Simulation summary

At the PBE level, beta-NaS (11-20) (6.8 Å film) shows a valence band maximum below the vacuum level of 4.14 eV.
At the PBE level, a (001) film of ScLuO3 (about 12 Å thick (on the ordered crystal's own axes)) shows a valence band maximum below the vacuum level of 6.07 eV.
According to vdW-DF-cx, a two-dimensional (2D) nanosheet of 1T-SnSe2 (space group P-3m1, trigonal) (1 layer) has a valence band maximum below the vacuum level of 6.04 eV.
According to HSE06, a sheet of In4TeS3 (remark: doubtful) has a valence band maximum below the vacuum level of 6.06 eV.
At the r2SCAN+rVV10 level, a sheet of MnBiSbTe4 (space group R3m) (1 layer) shows a valence band maximum below the vacuum level of 4.73 eV.
According to PBE, monoclinic Cd2 I1 P3 (001) (space group C2/c, monoclinic) (3.7 Å film) has a valence band maximum below the vacuum level of 4.85 eV.
According to PBE+D3, a two-dimensional (2D) nanosheet of beta-GaTe (2 layers) has a valence band maximum below the vacuum level of 4.87 eV. In the lab, GaTe (C2/m) shows an ionisation energy of 4.95 eV.
At the PBE+D2 level, the (110) surface of zinc-blende SiGe (space group F-43m) (3.9 Å film, hydrogen-capped) shows a valence band maximum below the vacuum level of 4.99 eV.
According to PBE, orthorhombic C1 Ge1 Si2 (100) (space group Pmn2_1, orthorhombic) (8.6 Å film) has a valence band maximum below the vacuum level of 4.74 eV.
According to HSE06@PBE, tetragonal Al4 Ga1 P5 (100) (space group I-4, tetragonal) (13.0 Å film) has a valence band maximum below the vacuum level of 5.96 eV.
At the HSE03 level, chalcopyrite ZnSiAs2 (110) (space group I-42d, tetragonal) (4.0 Å film) shows a valence band maximum below the vacuum level of 5.82 eV.
At the HSE06@PBE level, orthorhombic Ag1 In1 S2 (010) (space group Pna2_1, orthorhombic) (12.3 Å film) shows a valence band maximum below the vacuum level of 6.59 eV.
According to r²SCAN, Si substituting for P in a sheet of P (1 in 32) has a valence band maximum below the vacuum level of 5.94 eV.
At the HSE06 level, a sheet of Bi2TeSe2 (space group C2/m) (1 layer) shows a valence band maximum below the vacuum level of 5.93 eV.
At the PBE level, rhombohedral Al4 As3 Ga1 Sb2 (11-20) (space group R3m, rhombohedral) (6.3 Å film) shows a valence band maximum below the vacuum level of 5.08 eV.
At the HSE06@PBE level, a two-dimensional (2D) nanosheet of Cl6 Ge1 Zn1 shows a valence band maximum below the vacuum level of 8.80 eV.